Calculated properties

| compound | system | functional | remark | base-10 logarithm of the per-site net rate in s⁻¹ at 150 °C, assuming no competing reactions | base-10 logarithm of the per-site net rate in s⁻¹ at 250 °C, assuming no competing reactions | base-10 logarithm of the per-site net rate in s⁻¹ at 350 °C, assuming no competing reactions |
|---|---|---|---|---|---|---|
| bare W(110) | reaction [C5H14NSi]* + HfCl4 → Cl* + [C5H14NSi]HfCl3* at a full inhibitor layer of (dimethylamino)trimethylsilane (bound by SiMe3(NMe2) → SiC5H14N* + ½ H2; 2.0 per nm²), 1.48 nm² cell, gas at 10 Pa | transition-state theory on rev-vdW-DF2//r2SCAN+rVV10 | not checked against measurements; from a constrained structure, not a true saddle; the top may be a constrained point on the way into the layer; with estimated vibrations | -7.0 | -5.8 | -4.9 |